Compound & Symmetry & Case & Theory & Remark & Result \\
\hline
InGaZnO$_{4}$ in a low-density amorphous state at 5.53 g/cm³ & - & In atom (bonded to 5 O; 3.87 Å from the defect) at an O vacancy holding one H (charge +1; as H on metal; the missing O was bonded to 2 In and 1 Ga; nearest metals In at 2.0 Å, In at 2.2 Å, Ga at 2.9 Å, Ga at 3.1 Å and Zn at 3.2 Å) & LAK on r2SCAN geometries & such values missed their lab check, which had only other elements; a learned potential made the glass & ¹¹⁵In quadrupolar coupling constant C_Q -227 MHz \\
SiBrCl$_{3}$* → SiCl$_{3}$* + Br* on the Si-terminated NbSi$_{2}$(10$\bar{1}$2) surface & - & - & rev-vdW-DF2 & - & length of the breaking Si-Br bond in the transition state 2.36 Å; transition-state imaginary-mode wavenumber with immobile slab atoms, sign dropped 87 cm^-1; total net Bader charge of the adsorbed species in the TS geometry -0.24 e; zero-point energy correction to the forward activation energy -0.02 eV \\
diamond cubic Si & Fd-3m & Sn on Si's site next to a vacancy of Si, charge -1, spin 1/2, about C2h symmetry, nucleus: Si with 4 Si at 2.36 to 2.39 Å, 3.93 Å from the atom with the most spin, mean of 4 alike & DD-PBE0 on HSE06 geometries & sensitive to the k-mesh & net unpaired spin inside the atomic Voronoi polyhedron 0.011 electrons \\
amorphous In-Ga-Zn-O (In:Ga:Zn = 4:2:3) & - & O atom (bonded to 1 In and 3 Zn at 1.92 to 2.31 Å), defect-free, quenched sample 1 & LAK on r2SCAN geometries & such values missed their lab check; a learned potential made the glass & nuclear quadrupole coupling constant C_Q of ¹⁷O -1.63 MHz \\
Al(CH$_{3}$CH(CH$_{2}$)CH$_{3}$)3* + TiBr$_{4}$* → Al(CH$_{3}$CH(CH$_{2}$)CH$_{3}$)3Br* + TiBr$_{3}$* on the Al-terminated γ-TiAl(110) surface & - & - & r2SCAN+rVV10//rev-vdW-DF2 & this method puts whole depositions too far uphill; the energy of spin polarization is rev-vdW-DF2's; the slab's lower magnetic state isn't used & ΔE$_{rxn}$ (species adsorbed separately) 0.34 eV \\
perovskite-structured SrHfO$_{3}$ & - & (111) film at -2% biaxial strain, space group P21/c & DFT (PBEsol) & not checked against measurements & energy of the strained cell relative to the stress-free cell 48.8 meV per formula unit; average in-plane stress (tensile positive) -6.2 GPa \\
amorphous In-Ga-Zn-O (In:Ga:Zn = 1:3:2) & - & Ga atom (bonded to 4 O; 3.51 Å from the defect) at interstitial H (charge +1; as a hydroxyl; nearest metals Ga at 2.3 Å, Zn at 2.4 Å, Ga at 3.3 Å, Zn at 3.3 Å and Zn at 3.4 Å) & HSE06 on r2SCAN geometries & such values missed their lab check; a learned potential made the glass & ⁷¹Ga QCC (C_Q) 17.2 MHz \\
Ru(C$_{2}$H$_{4}$)Cl(CO)$_{3}$ adsorbed on the Ru(0001) surface & - & - & rev-vdW-DF2 & a ligand is bound by another atom than usual; some starts fell apart, so it may be short-lived & net Bader charge of the adsorbate -1.27 e; work function change upon adsorption at one adsorbate per 1.59 nm² -0.13 eV; largest harmonic frequency of the adsorbed species 3148 cm^-1 \\
gas-phase dissociative ionization e⁻ + As(NMe2)3 → As(NMe2)2 + NMe2⁺ + 2 e⁻ & - & - & B2GP-PLYP-D3(BJ)//ωB97X-D3(BJ) & not checked against measurements; a ground state's spin is unsure; the ion is taken intact, though it has a lower isomer & minimum energy thermochemically required for the reaction at 0 K 11.26 eV \\
layered hexagonal (held flat) GaN with La on 33.3% of the cation sites & - & clamped to the wurtzite phase's (0001) plane at +3% biaxial strain, one quasi-random Ga32La16N48 cell & r2SCAN+rVV10 & - & mean Ga charge state from Bader partitioning, positive for electron loss 1.57 e; mean La charge state from Bader partitioning, positive for electron loss 1.85 e; mean N charge state from Bader partitioning, positive for electron loss -1.67 e \\
adsorbed SiH$_{3}$ on the Si termination of C49-TiSi$_{2}$(021) (indexed with a < c < b) & - & - & rev-vdW-DF2 & - & shortest adsorbate-surface Si-Si bond length 2.31 Å; nearest-neighbour Si_ads–Ti_surf distance 2.89 Å; nearest-neighbour H_ads–Ti_surf distance 1.98 Å; longest intra-adsorbate Si-H bond length 1.56 Å \\
clean (0001) surface of cobalt & - & surface Co atom (bonded to 9 Co, and to O of the adsorbate; 0.1 Å above the adsorbate-free surface's top heavy atom; one of 2 alike) beside intact adsorbed acetic acid, coverage 1.19 per nm² & RPBE ΔSCF on r2SCAN+rVV10 geometries & about the mean of a spin-split line & Co 2p3/2 BE shift from the substrate signal -0.24 eV \\